First-principles data

Crystal  Theory  Remark  log10 of the doping limit per cubic centimeter
Nb-doped MoS$_2$ (10^19 cm⁻³) grown at 700 °C with an anion share of 0.1  VASP (PBEsol with hybrid band edges)  in holes, at the solubility limit  18.41
Cd-doped GaSe (10^17.4 cm⁻³) grown at 750 °C with an anion share of 1  HSE06 defect energies in mass action  in holes, at the solubility limit  15.64